Calculated properties

When a Te-on-W antisite (TeW) in 2H-WTe2 (growth conditions most conducive to defect formation) is calculated with r2SCAN+rVV10 with HSE06 band edges, the formation energy with Fermi level in mid gap is 3.21 eV.
We ran r2SCAN meta-GGA on the (0001) facet of Y-Sc-Zr compound YSc6Zr [#187] (outermost layer YSc3, subsurface Sc3Zr and, on the other side, outermost layer Sc3Zr, subsurface YSc3) and found that its mean surface energy is 1.26 J/m² and its mean tensile surface stress averaged over directions is 0.5 N/m.
We ran r2SCAN+U on the rhombohedral FeF3(10-14) surface (outermost layer F, subsurface FeF, from the bulk band edges) and found that its electron affinity is 7.1 eV.
When the (100) surface of Ba2YGaTe5 [Cmc21] (ending in Ba2YGaTe5 over Ba2YGaTe5) is calculated with r2SCAN+rVV10, the outer atoms move out from slab middle (Ba) is -0.13 Å, the outer atoms move out from slab middle (Y) is -0.47 Å and the outer atoms move out from slab middle (Ga) is -0.58 Å.